crystal & space group & system & method & remark & result \\
\hline
fluorinated wurtzite ZnO(10-10), with 11.9 F per nm² & - & O atom (bonded to Ru; one of 3 alike) of intact adsorbed RuO4, coverage 0.75 per nm² & r2SCAN ΔSCF on r2SCAN+rVV10 geometries & not checked against measurements; the surface is metastable, as it has a lower form & O 1s CLS in the initial-state approximation, relative to O bonded to Ru in isolated RuO4 molecules 1.23 eV \\
an O vacancy with added F near the interface of SiO2 on the polar faces of 4H-SiC & - & 2.6 Å into the amorphous SiO2 from interface 1, the Si face, (0001), of 4H-SiC against SiO2 & HSE06 & one site in one model; the passivant doesn't stay bonded at the defect; not checked against measurements & F binding energy E_b (free-atom reference, positive if bound, E_F at the 4H-SiC CBM) 5.39 eV \\
β-Si3N4 & P63/m, No. 176 & Hf_{Si}–Si_{N} pair, charge 0, spin 1/2, on the N site with 3 Si at a mean 1.74 Å, about C1 symmetry, nucleus: N with 4 Si at 1.80 to 2.03 Å, 2.03 Å from the atom with the most spin & DD-PBE0 on HSE06 geometries & - & ¹⁴N isotropic hyperfine coupling constant 2.67 MHz; axial part b of the ¹⁴N hyperfine interaction (A∥ = a_iso + 2b) 2.48 MHz; ¹⁴N nuclear quadrupole coupling constant -1.26 MHz; atomic spin population (Voronoi partitioning) 0.039 electrons \\
gaseous Co(CO)2(NO)(SMe2)⁻ & - & doublet, in loosely held pieces, anion of: dicarbonyl(dimethyl sulfide)(nitrosyl)cobalt & ωB97X-D3(BJ) & - & Hirshfeld charge q(Co) -0.12 e; spin population (Hirshfeld) of the cobalt atom -0.77 \\
the aqueous oxidation of the Ge-H bond of GeH2(SiH3)-H (a cluster model of SiGe) by ClO⁻ & - & 3 further explicit waters, etchant at 1 mol/L, one-step oxidation & PBE0-D3(BJ)/SMD//B3LYP-D4 & this method missed its lab check & Gibbs free energy of the reactant complex relative to the separated reactants at 25 °C 30.6 kJ/mol; Gibbs energy of the transition state relative to the separated reactants (Ge-O forms, H-O forms, Ge-H breaks and O-Cl breaks, 25 °C) 104.9 kJ/mol; relative free energy of the product complex (PC) at 25 °C, with the sum of the isolated reactants set to zero -307.0 kJ/mol \\
bare (111)-oriented aluminum surface & - & ordered monolayer of the phosphonic acid C11H25O4P (R-PO(OH)2 → RPO3H* + ½ H2, R = 11-hydroxyundecyl), grafting density 4.84 molecules/nm², 1 per simulation cell & rev-vdW-DF2 & not checked against measurements; a thicker slab binds a little more weakly & average reaction energy per adsorbate (uncoated surface and gas as reference, negative = favourable) -3.33 eV; energy change per unit area on reaction of the gas with the uncoated surface (negative if energy is released) -16.1 eV/nm² \\
α-cristobalite SiO2(101) slab bearing 4.9 single silanols (≡Si-OH) per square nanometer of surface & - & band of the Si-O stretch of O bonded to Mo and Si (mixed with the Mo-O stretch of O bonded to Mo and Si; one mode per cell) at the reacting site after the step O-MoOCl3* + H2S → O-MoOCl2(SH)* + HCl (earlier: MoOCl4 binds at O-H and loses Cl as HCl), in-plane cell area of 1.6 nm² & r2SCAN+rVV10 & such values missed their lab check in r2SCAN+rVV10; the product may have lower forms & wave number (harmonic) 977 cm^-1; harmonic wavenumber after deuteration (H → D) 977 cm^-1 \\
amorphous ternary oxide containing gallium and zinc in a mole ratio of 1 to 2 & - & O atom (neighbours Ga at 1.79 Å (which has 4 O), Zn at 1.93 Å (4 O), Zn at 1.97 Å (4 O)), quenched, defect-free, sample ID 3, 1 eV broadening applied, energy calibrant: measured ZnO peak & r2SCAN with a full core hole & such values missed their lab check; a learned potential made the glass & leading-edge position of the O K-edge XAS at σ_abs = 0.25 Mb 532.09 eV; O K-edge XAS centroid (528–548 eV) 538.41 eV; O K-edge XANES peak energy (peak 1 of 2) 535.3 eV; photon energy of O K-edge absorption peak 2 of 2 536.8 eV \\
A-La2O3 & - & Sn_{La} defect, total magnetic moment 0 μB for q = -1 and 1 μB for q = -2, metastable configuration at q = -1 & r2SCAN + one-dimensional multiphonon theory with HSE06 coupling & one charge is never the lowest (negative U); one charge would lose its carrier to a band; from an extrapolated curve; such values missed their lab check badly, and real capture can be far faster & direct multiphonon electron capture cross-section at 300 K, charge state -1 2.4e-22 cm² \\
product complex of the gas-phase protolysis NiCp(NO) + HCOOH → Ni(HCOO)(NO) + CpH & - & S = 0 & ωB97X-D3(BJ) & spin-contaminated & scissile Ni–C bond distance 2.30 Å; Ni-C Mayer bond order (bond broken by the reaction) 0.59; scissile H–O bond distance 2.57 Å; H-O Mayer bond order (bond broken by the reaction) 0.00; r(Ni–O) for the bond made in the reaction 2.07 Å; MBO of the Ni–O bond that forms in the reaction 0.82 \\
amorphous InGaZnO4 with a surface OH density of 6.9 nm⁻² & - & band of the Ga-O stretch of OH bonded to Ga (mixed with the bend of OH bonded to two Zn; the lower in wavenumber of 2 such; 2 modes per cell) at the reacting site before the step O-H* + WF6 → O-WF5* + HF, in-plane cell area of 1.2 nm² & r2SCAN+rVV10 & such values missed their lab check in r2SCAN+rVV10; one small patch, and a learned potential made the glass & harmonic band position averaged over modes with intensities as weights 618 cm^-1; harmonic wavenumber after deuteration (H → D) 523 cm^-1 \\
outward diffusion of B at the W(110) surface & - & 1.8 B atoms/nm², from its most stable site 2.15 to 4.3 Å deep to that up to 2.15 Å deep & r2SCAN+rVV10 on rescaled rev-vdW-DF2 geometries & not checked against measurements & overall activation energy (no ZPE) 1.81 eV \\
a-InGaZnO (In:Ga:Zn = 10:1:1) & - & In atom (bonded to 6 O at 2.09 to 2.40 Å) (the lower in coupling of 2 such), sample 6, generated by quenching, no defect introduced & r2SCAN with semicore states & such values missed their lab check, which had only other elements; a learned potential made the glass & indium-115 quadrupolar coupling C_Q -162 MHz \\
hawleyite (CdS) & - & Bi_{S} defect & HSE06 & spin-orbit coupling matters here, and is left out; not checked against measurements & E(+3/+1) - E_VBM 0.47 eV; E_CBM - E(+3/+1) 1.64 eV; E(+1/0) - E_VBM 0.96 eV; E_CBM - E(+1/0) 1.14 eV; E(0/-1) - E_VBM 1.52 eV; E_CBM - E(0/-1) 0.59 eV \\
Ge & - & F_{i}–F_{i} pair, at the measured lattice, charge 0, C2h symmetry, atom: the other of the defect's two F, with 2 Ge and 1 F as neighbours & r2SCAN & the cell may be too small & highest single-atom vibrational wavenumber with all other atoms frozen 337 cm^-1; middle principal Einstein frequency of the atom with the rest of the lattice held fixed 331 cm^-1; lowest principal Einstein frequency of the atom with the rest of the lattice held fixed 121 cm^-1 \\
am-Ga2O3 & - & O atom (bonded to 3 Ga; 3.25 Å from the defect) at interstitial H (charge +1; as a hydroxyl; nearest metals Ga at 2.4 Å, Ga at 2.5 Å, Ga at 2.8 Å, Ga at 3.0 Å and Ga at 3.1 Å) & r2SCAN & not checked against measurements; a learned potential made the glass; includes a lasting rearrangement of the glass; without the cell's charged background, about 0.2 eV higher per unit of positive charge; with the core hole its sign may differ & initial-state O 1s core-level shift (CLS) from the mean O binding energy in the defect-free film 0.25 eV; ΔE_B(O 1s, initial state) with respect to the same site in the defect-free cell 0.14 eV \\
Mg and Ti co-doped wurtzite GaN (8.33% and 8.33% of cation sites, respectively) & - & (0001) film, biaxial strain ε = +2%, one Ga40Mg4Ti4N48 quasirandom cell, lowest-lying unconstrained +P to −P path found, 48 f.u. & PBEsol & not checked against measurements & ferroelectric switching barrier 86.7 meV per formula unit \\
the reaction SiH2OC(CF3)(CHC(CF3)(O))* → SiHOC(CF3)(CHC(CF3)(O))* + H* on Rh(100) & - & - & rev-vdW-DF2 & the saddle is mainly another motion than the bond's breaking; further bonds break past the saddle & breaking Si-H bond distance at the TS 1.52 Å; magnitude of the imaginary frequency at the transition state in the rigid-slab approximation 69 cm^-1; net Bader charge of the adsorbate at the transition state -0.46 e; ZPE correction to the forward barrier -0.03 eV \\
a-InGaZnO (In:Ga:Zn = 2:1:3) & - & O atom (bonded to 1 In and 3 Zn; 2.72 Å from the defect) at interstitial H (charge -1; as H on metal; nearest metals Zn at 1.5 Å, Zn at 1.8 Å, Zn at 1.9 Å, Zn at 2.9 Å and Zn at 3.4 Å) & LAK on r2SCAN geometries & such values missed their lab check; a learned potential made the glass; usually not the lowest form at this charge; includes a lasting rearrangement of the glass; the sign means little, as η is near 1 & C_Q(¹⁷O) 2.04 MHz \\
reaction AlH3(N(CH3)3)* → AlH2(N(CH3)3)* + H* on Ir(111) precovered with 2.5 Me-amd per nm² & - & 1.61 nm² cell, Me-amd: N,N'-dimethylacetamidinate & harmonic transition-state theory on optB88-vdW//rev-vdW-DF2 & the same calculation in rev-vdW-DF2 missed its lab check on clean surfaces' barriers; it may split as it lands; may be too fast, as any rise to the separated fragments isn't counted & log10 k_fwd (s⁻¹) at 200 °C 10.0; log10 k_fwd (s⁻¹) at 300 °C 10.7; log10 k_fwd (s⁻¹) at 400 °C 11.1 \\
Ti diffusion along the Σ11 (113)[1-10] symmetric tilt grain boundary in fcc Cu & - & - & RPBE & the same calculation in r2SCAN missed its lab check & ΔE for moving the solute from its most stable bulk Cu site to the segregation site (negative = downhill) -0.13 eV \\
dissociation of adsorbed Ru(acac)2(CO)2 into Ru(acac)(CO)2* and acac* on ruthenium(10-15) bearing a CO precoverage of 5.9 nm⁻² & - & 1.69 nm² cell, acac: acetylacetonate & r2SCAN+rVV10//rev-vdW-DF2 & the same calculation in rev-vdW-DF2 missed its lab check on clean surfaces' barriers; the clean surface was searched harder than the layer; DFT didn't follow the whole path; it binds differently on the clean surface; the clean surface's value is doubtful & ΔΔE_TS (covered − clean, each vs. gas phase) 1.86 eV \\
gaseous Hf(NEtMe)4 & - & name: tetrakis(ethylmethylamido)hafnium (TEMAH) & binary-encounter-Bethe (BEB) theory on G0W0 levels//ωB97X-D3(BJ) & not checked against measurements & total electron-impact ionization cross section Q_ion(50 eV) 50.3 Å²; total electron-impact ionization cross section Q_ion(70 eV) 52.8 Å²; total electron-impact ionization cross section Q_ion(100 eV) 51.0 Å²; total electron-impact ionization cross section Q_ion(200 eV) 40.1 Å²; total electron-impact ionization cross section Q_ion(500 eV) 23.4 Å²; total electron-impact ionization cross section Q_ion(1000 eV) 14.1 Å² \\
c-In2O3 & - & Os_{In} defect, charge +1, spin 1, on the In site with 6 O at a mean 2.18 Å, about Ci symmetry & PBEsol on HSE06 geometries & - & integrated spin density summed over all In sites 0.02 electrons; integrated spin density summed over all O sites 0.48 electrons; integrated spin density summed over all Os sites 1.50 electrons \\
Si vacancy (V_Si) near the interface of a coherent Si0.5Ge0.5 film on Si(001) & - & site with 4 bonded Si neighbours, 7.5 Å into Si from interface 1 & HSE06 & one site in one model; this method missed its lab check & effective Hubbard correlation energy U of the defect at charge +1 0.06 eV; effective Hubbard correlation energy U of the defect at charge 0 0.59 eV; effective Hubbard correlation energy U of the defect at charge -1 0.13 eV \\
gaseous Cu(nacnac)(NCMe) & - & name: (acetonitrile)(N,N'-dimethyl-2,4-pentanediiminato)copper & B2GP-PLYP-D3(BJ)//ωB97X-D3(BJ) & not checked against measurements; the ion is at best metastable & vertical detachment energy (VDE) of the anion 1.32 eV \\
amorphous In-Ga oxide (In:Ga = 1:2) & - & O vacancy holding one H (charge 0; as H on metal; the missing O was bonded to 1 In and 3 Ga; nearest metals Ga at 1.4 Å, Ga at 2.2 Å, In at 2.3 Å, Ga at 2.7 Å and Ga at 3.3 Å) & r2SCAN & not checked against measurements; a learned potential made the glass; it may ionize in a larger cell; this form is never the stable one in HSE06 & rms width of the whole ESR spectrum from In, Ga and H hyperfine coupling 578.8 mT; RMS field spread σ_B of the whole In, Ga and H EPR hyperfine pattern about its center of gravity (largest single-nucleus contribution excluded) 37.3 mT; spin participation number divided by the number of atoms in the cell (N ≈ 180) 0.036 \\
ZrC & Fm-3m, No. 225 & Co_{Zr} defect & r2SCAN & - & QTAIM atomic charge q(Co) 0.78 e; magnetic moment on the Co atom 0 μB; relaxation volume -7.4 Å^3; minimum Co-C distance 2.31 Å \\
Si(100)-2×1 saturated with one NH2 and one H per dimer (NH2 groups aligned on one side of the row) & - & band of the antisymmetric deformation of CH3 bonded to C (mixed with the antisymmetric deformation of CH3 bonded to N; scissor of CH2 bonded to C and N; 7 modes per cell) at the reacting site after the step N-H* + Hf(NEtMe)4 → N-Hf(NEtMe)3* + HNEtMe, in-plane cell area of 1.2 nm² & r2SCAN+rVV10 & not checked against measurements; the product may have lower forms & absolute IR intensity A per cell (E-field perpendicular to the surface) 7.0 km/mol \\
amorphous In-Ga-Zn oxide (In:Ga:Zn = 3:2:1) & - & O atom (bonded to 2 In and 1 Ga; 2.87 Å from the defect) at interstitial H (charge -1; as H on metal; nearest metals In at 1.9 Å, In at 1.9 Å, Zn at 2.3 Å, In at 2.7 Å and Ga at 3.3 Å) & r2SCAN & not checked against measurements; a learned potential made the glass; usually not the lowest form at this charge; without the cell's charged background, about 0.2 eV higher per unit of positive charge; with the core hole its sign may differ & initial-state O 1s core-level shift (CLS) from the mean O binding energy in the defect-free film -0.20 eV; ΔE_B(O 1s, initial state) with respect to the same site in the defect-free cell -0.17 eV \\
interstitial H near the GeO2/Ge(110) interface & - & 0.9 Å into the amorphous GeO2 from interface 2, bonded to 1 O at charge +1, bonded to 1 O at charge -1, Fermi level at the VBM of Ge, against H2 molecules & HSE06 & one site in one model; the H stays a proton, with its electrons on the stack's own atoms; not checked against measurements & formation energy (q = 0) 0.60 eV \\
CdTe & - & Os_{Cd} defect, overall spin moment 1 μB when the defect charge is +1, 2 μB when it is 0 & r2SCAN & the spin is unsure; such values missed their lab check & emission FWHM at 0 K for electron capture in charge state +1 0.09 eV; emission linewidth at 0 K for hole capture by the 0 charge state 0.10 eV \\